Simulation summary

TaWSe3S (space group Pm), -0.75% biaxial strain in the (001) plane | r2SCAN+D3(BJ) | lattice constant a: 5.760 Å | lattice constant b: 3.323 Å | lattice constant c: 6.617 Å | density: 8.669 g/cm³ | mean distance to the nearest neighbour: 2.484 Å | shortest distance from Ta to its first shell of neighbours: 2.429 Å
MoCo (space group P4/mmm), -2% biaxial strain in the (001) plane | PET-OMat-S (machine-learned potential) | volume: 13 Å³/atom
Cd5ZnSSe5 (space group R3), +1% biaxial strain in the (0001) plane, other dimensions held | DFT (PBEsol) | calculated band gap: 0.7 eV
HfMo2Si2C5 (space group P3m1) | DFT (PBEsol) | volume: 12 Å³/atom
SiSn (space group P-6m2) | DFT (r2SCAN) | lattice constant a: 4.232 Å | lattice constant c: 6.993 Å | density: 4.494 g/cm³ | mean distance to the nearest neighbour: 2.485 Å | shortest distance from Si to its first shell of neighbours: 2.369 Å | longest distance from Si to its first shell of neighbours: 2.602 Å
KMgSb (space group P4/nmm), on the lattice of KCdSb | DFT (PBEsol) | calculated smallest direct gap: 1.323 eV
La2AgSi (space group Fm-3m) | DFT (PBEsol) (remark: without LO-TO splitting) | top optical phonon: 189 cm-1
NaCl-type InAs, -2% biaxial strain in the (001) plane | GFN1-xTB (tight binding) | energy relative to the unstrained cell: 14.85 meV/atom | mean in-plane stress, positive in tension: -6.507 GPa